* clean (110) surface of tungsten, tricarbonyl(cycloheptatriene)molybdenum adsorbed on a full inhibitor layer of aniline (bound by aniline → C6H6N* + ½ H2; 2.7 per nm²), A = 1.48 nm², P = 10 Pa: transition-state theory on rev-vdW-DF2//r2SCAN+rVV10 (remark: not checked against measurements; with estimated vibrations) log10 of the equilibrium site occupancy (fraction of sites) by the intact molecule at 250 °C, neglecting reactions -8.6